First-principles data

| Compound | Symmetry | System | Functional | Substitution energy E_sub [eV] |
|---|---|---|---|---|
| Ga3InAl2Sb6 | P31m | silicon on the gallium site (SiGa), 1 in 9 | MACE-MPA-0 (machine-learned potential) | 0.99 |
| Ga2ZnS4 | - | indium on the zinc site (InZn) in a sheet, 1 in 4 | MACE-MPA-0 (machine-learned potential) | -0.19 |